First-principles data

Formula; Space group; Functional; Result
tetragonal Nb₄O₇Ta₆; P4/mmm; PBEsol; volume 13.1 Å³/atom
B3AsSe2; R3m; r2SCAN+rVV10; "shear modulus 44 GPa; Young's modulus 106 GPa"